Q: What does vdW-DF-C09 give for the (101) face of RhNb₂ in I4/mcm (slab thickness = 8.0 Å) (remark: doubtful: it includes the strain energy of another functional's geometry)?
A: The specific surface energy is 2.9 J/m^2.

Q: What does r2SCAN+SOC give for the (11-20) face of TlYSSe in P6₃mc (slab thickness = 8.0 Å) (remark: doubtful: it includes the strain energy of another functional's geometry)?
A: The specific surface energy is 0.6 J/m^2.

Task: estimate the PBEsol result for the (001) surface of Pd8InSn2 in Immm (18.2 Å film).
Answer: specific surface energy 1.6 J/m^2

Q: What does HISS give for the (10-10) face of Zn₃NiZr₂ in P6₃/mmc (slab thickness = 8.8 Å) (remark: doubtful: it includes the strain energy of another functional's geometry)?
A: The specific surface energy is 1.5 J/m^2.

Task: estimate the optB88-vdW result for the (100) face of PdRhBaSb₂ in P4/nmm (slab thickness = 4.7 Å) (remark: doubtful: it includes the strain energy of another functional's geometry).
Answer: specific surface energy 0.7 J/m^2

Task: estimate the r2SCAN result for the (100) face of Cu₂CsCl₂I in P2₁/m (slab thickness = 7.1 Å).
Answer: specific surface energy 0.2 J/m^2

Task: estimate the MS1 result for the (001) surface of TiAl12 in Im-3 (7.6 Å film) (remark: doubtful: it includes the strain energy of another functional's geometry).
Answer: specific surface energy 1.0 J/m^2

Q: What does N12 give for the (100) surface of Cd3Zn2S3Te2 in I-4m2 (8.4 Å film) (remark: doubtful: it includes the strain energy of another functional's geometry)?
A: The specific surface energy is 0.2 J/m^2.

Q: What does PBEsol give for the (100) face of AlInZr₂ in I-4m2 (slab thickness = 10.4 Å)?
A: The specific surface energy is 1.7 J/m^2.

Q: What does SevenNet-l3i5 (machine-learned potential) give for the (101) face of Al₆Cu in I4/mmm (slab thickness = 8.4 Å)?
A: The specific surface energy is 0.8 J/m^2.

Task: estimate the MACE-MPA-0 (machine-learned potential) result for the (100) surface of LaIrAl3 in I4mm (10.7 Å film).
Answer: specific surface energy 1.2 J/m^2

Task: estimate the BEEF-vdW result for the (100) face of Al₃Pd in Pnma (slab thickness = 6.7 Å) (remark: doubtful: it includes the strain energy of another functional's geometry).
Answer: specific surface energy 1.2 J/m^2

Task: estimate the PET-OMat-S (machine-learned potential) result for the (110) face of La₄SbSe₂S in Imma (slab thickness = 9.1 Å).
Answer: specific surface energy 0.4 J/m^2

Q: What does PBEsol give for the (110) face of Pt₄RhTa₅ in P4/mmm (slab thickness = 7.9 Å)?
A: The specific surface energy is 2.9 J/m^2.

Task: estimate the PBEsol result for the (110) face of ZnRhIrSi in F-43m (slab thickness = 8.4 Å).
Answer: specific surface energy 1.5 J/m^2

Q: What does PBEsol give for the (010) face of Cu₂Sr₃O₅ in Immm (slab thickness = 7.8 Å)?
A: The specific surface energy is 1.0 J/m^2.

Q: What does PET-OMat-S (machine-learned potential) give for the (110) face of NiRuSc₂ in Fm-3m (slab thickness = 6.7 Å)?
A: The specific surface energy is 1.6 J/m^2.

Task: estimate the PET-OMat-S (machine-learned potential) result for the (10-10) face of ZnCo₃ in R-3m (slab thickness = 4.3 Å).
Answer: specific surface energy 1.9 J/m^2

Q: What does HISS give for the (11-20) face of ScTe (scandium monotelluride) in P6₃/mmc (slab thickness = 10.2 Å) (remark: doubtful: it includes the strain energy of another functional's geometry)?
A: The specific surface energy is 0.7 J/m^2.

Task: estimate the HSE06 result for the (10-10) surface of AuPd2InSn2 in P-3m1 (4.0 Å film) (remark: doubtful: it includes the strain energy of another functional's geometry).
Answer: specific surface energy 0.6 J/m^2

Task: estimate the PET-OMAD-S (machine-learned potential) result for the (010) face of MoHfTi₂C₄ in C2/m (slab thickness = 7.7 Å).
Answer: specific surface energy 3.4 J/m^2

Task: estimate the PET-OMat-S (machine-learned potential) result for the (0001) face of MoTa₂Ti₆ in P-3 (slab thickness = 8.4 Å).
Answer: specific surface energy 2.0 J/m^2

Q: What does MACE-MPA-0 (machine-learned potential) give for the (10-10) face of In₃NiPd in P-3m1 (slab thickness = 11.5 Å)?
A: The specific surface energy is 1.0 J/m^2.

Q: What does r2SCAN+SOC give for the (100) face of OsSbTe in P2₁/c (slab thickness = 12.1 Å) (remark: doubtful: it includes the strain energy of another functional's geometry)?
A: The specific surface energy is 1.1 J/m^2.